First-principles data

With r2SCAN, we obtain for Cr$_2$Ti$_2$C$_3$(10-11) in R-3m (12.7 Å thick film) (remark: doubtful: the reference from which the result counts may be unsound) a surface energy σ of 2.47 J/m².

With MS-PBEl, we obtain for the (100) surface of CuClI in P-1 (16.2 Å film) (remark: doubtful: it includes the strain energy of another functional's geometry) a surface energy σ of 0.18 J/m².

With PBEsol, we obtain for B2 RuHf(110) in Pm-3m (13.6 Å thick film) a surface energy σ of 2.57 J/m².

Calculations on AlAgMg$_2$S$_4$(100) in I-42m (14.2 Å thick film) with MACE-MPA-0 (machine-learned potential) yield a surface energy σ of 0.83 J/m².

With PBEsol, we obtain for the (010) surface of Ca2NiCuSn4 in Amm2 (4.4 Å film) a surface energy σ of 0.76 J/m².

With PBEsol, we obtain for Co$_2$Fe$_2$Mn$_3$(11-20) in R-3m (6.1 Å thick film) (remark: doubtful) a surface energy σ of 3.12 J/m².

With PET-OMAD-S (machine-learned potential), we obtain for the (001) surface of Al in Fm-3m (10.0 Å film) a surface energy σ of 1.07 J/m². As measured, Al (Fm-3m) has a mean surface energy of 0.98 J/m² (crystal-vapor).

With SevenNet-l3i5 (machine-learned potential), we obtain for Cu$_2$Rh(0001) in P-3m1 (6.3 Å thick film) a surface energy σ of 1.39 J/m².

Calculations on Zn$_2$CuP$_2$O$_8$(001) in P-1 (18.4 Å thick film) with r2SCAN yield a surface energy σ of 0.39 J/m².

Calculations on In$_2$NaI$_3$(001) in Immm (14.3 Å thick film) with LDA yield a surface energy σ of 0.24 J/m².

Calculations on Sn$_4$AuSb(001) in C2/c (11.8 Å thick film) with PBEsol yield a surface energy σ of 0.40 J/m².

Calculations on SnK$_2$RbSb$_3$(010) in Cm (8.6 Å thick film) with SevenNet-l3i5 (machine-learned potential) yield a surface energy σ of 0.26 J/m².

Calculations on the (001) surface of Tl2RuCl2Br4 in C2/m (11.6 Å film) with PBEsol yield a surface energy σ of 0.09 J/m².

Calculations on IrRu$_4$(10-11) in R-3m (9.2 Å thick film) with PBEsol yield a surface energy σ of 3.41 J/m².

Calculations on SnMoTi(110) in I4/mmm (6.7 Å thick film) with PBEsol yield a surface energy σ of 1.75 J/m².

Calculations on PdYAs(100) in Pnma (3.5 Å thick film) with HSE06 (remark: doubtful: it includes the strain energy of another functional's geometry) yield a surface energy σ of 1.28 J/m².

Calculations on Bi$_2$Sc$_2$La$_2$P(100) in I4/mmm (7.3 Å thick film) with PBEsol yield a surface energy σ of 0.89 J/m².

With PBEsol, we obtain for the (110) surface of CaBiO2Cl in P21/m (10.2 Å film) a surface energy σ of 0.47 J/m².

Calculations on AlTaSi(0001) in P3$_2$12 (6.7 Å thick film) with PET-OMAD-S (machine-learned potential) yield a surface energy σ of 2.26 J/m².

Calculations on AlNaSi(100) in P4/nmm (12.3 Å thick film) with PBEsol yield a surface energy σ of 0.68 J/m².

With MS-B86bl, we obtain for GaCa$_2$Si(010) in Amm2 (13.2 Å thick film) (remark: doubtful: it includes the strain energy of another functional's geometry) a surface energy σ of 0.94 J/m².

Calculations on HgCu$_2$SiSeTe$_3$(010) in Cm (12.8 Å thick film) with r2SCAN+SOC (remark: doubtful: it includes the strain energy of another functional's geometry) yield a surface energy σ of 0.45 J/m².

With r2SCAN, we obtain for Al$_3$Sc$_2$Ge$_2$(100) in C2/m (9.6 Å thick film) a surface energy σ of 1.27 J/m².

With PBEsol, we obtain for AlCu$_5$(10-10) in P-62m (3.8 Å thick film) a surface energy σ of 1.90 J/m².

Calculations on the (100) surface of HgZnTe2 in Pna21 (7.7 Å film) with PET-MAD-S 1.6 (machine-learned potential) yield a surface energy σ of 0.23 J/m².

With PBEsol, we obtain for InScY$_2$N$_4$(110) in Pmm2 (8.4 Å thick film) a surface energy σ of 2.17 J/m².

Calculations on PdCo(11-20) in P-6m2 (5.3 Å thick film) with HSE06 (remark: doubtful: it includes the strain energy of another functional's geometry) yield a surface energy σ of 1.46 J/m².

With HISS, we obtain for ZrSb(010) in Cmcm (5.2 Å thick film) (remark: doubtful: it includes the strain energy of another functional's geometry) a surface energy σ of 0.99 J/m².

With vdW-DF-cx, we obtain for the (001) surface of AuAg in Pmma (20.0 Å film) (remark: doubtful: it includes the strain energy of another functional's geometry) a surface energy σ of 1.40 J/m².

With HSE06, we obtain for MoTa$_3$(100) in I4/mmm (11.5 Å thick film) (remark: doubtful: it includes the strain energy of another functional's geometry) a surface energy σ of 2.73 J/m².

With r2SCAN+D3(BJ)-ATM, we obtain for Bi$_4$Pt$_2$Rh(001) in C2/m (18.2 Å thick film) (remark: doubtful: it includes the strain energy of another functional's geometry) a surface energy σ of 1.21 J/m².

Calculations on AgMgBa(100) in P4/nmm (11.7 Å thick film) with HSE06 (remark: doubtful: it includes the strain energy of another functional's geometry) yield a surface energy σ of 0.50 J/m².